At the r2SCAN level, orthorhombic Sc3Ir6Si5 (Pmmn, #59) shows a formation energy of -1.06 eV/atom. At the r2SCAN level, tetragonal Sr2Ag3Al4Sn (P-4m2, #115) shows a formation energy of -0.29 eV/atom. According to r²SCAN+rVV10, rhombohedral La7PtCl12 (R-3, #148) has a formation energy of -2.37 eV/atom. According to r²SCAN+rVV10, monoclinic CaGeSe2 (P21/m, #11) has a formation energy of -1.22 eV/atom. According to r2SCAN, Ti3PS3 (I4132) has a formation energy of -1.50 eV/atom. According to r2SCAN, Ba2PdPt4Ga3 (P-4m2) has a formation energy of -0.78 eV/atom. At the r2SCAN level, rhombohedral CaMgSe2 (R-3m, #166) shows a formation energy of -1.87 eV/atom. At the r²SCAN+U level, monoclinic MgCrF4 (C2/c, #15) shows a formation energy of -3.24 eV/atom. According to r2SCAN, tetragonal NaBeVO4 (I-4, #82) has a formation energy of -2.62 eV/atom. At the r2SCAN level, orthorhombic Pd2Cu3Zn3 (Pmmm, #47) shows a formation energy of -0.30 eV/atom. According to r2SCAN, monoclinic Nb15MoO41 (C2, #5) has a formation energy of -2.79 eV/atom. According to r²SCAN+rVV10, rhombohedral CaAcBiTe (R3m, #160) has a formation energy of -1.54 eV/atom.